At the r²SCAN shifted to the HSE06 gap level, K₂EuP₄O₁₂ in I-4, #82 shows a photon energy at which the direct absorption coefficient reaches 1 μm⁻¹ of 4.36 eV, a calculated absorption onset energy minus bandgap of 1.53 eV, a photon energy at which the direct absorption coefficient reaches 10 μm⁻¹ of 4.46 eV, an α_dir(589 nm) of 0.00 per μm and an ideal solar cell efficiency η (thickness L = 0.5 μm, direct absorption) of 0.6 %.
At the r²SCAN+rVV10 level, LaZnInTe₃ in P2₁/m, #11 shows a La-site V_zz of 2.88 ×10²¹ V/m², an asymmetry parameter of the electric field gradient at La of 0.40, an unsigned quadrupole coupling constant (QCC) of La of 14.3 MHz, a highest La NQR frequency of 3.02 MHz, a Zn-site V_zz of -0.55 ×10²¹ V/m² and an asymmetry parameter of the electric field gradient at Zn of 0.78.
According to r²SCAN shifted to the HSE06 gap, La3Mg2TaO9 in P21/c has a n(0) of 2.03, an electronic dielectric constant of 4.12, a refractive index at 589 nm of 2.07, a long-wavelength refractive-index anisotropy of 0.018, a birefringence at a wavelength of 589 nm of 0.019 and an Abbe value of 40.
According to r²SCAN+U, Co3Mn3Sn2O16 in Cm has a hole effective mass along the a axis of 11 mₑ and a hole eff. mass (b direction) of 34 mₑ.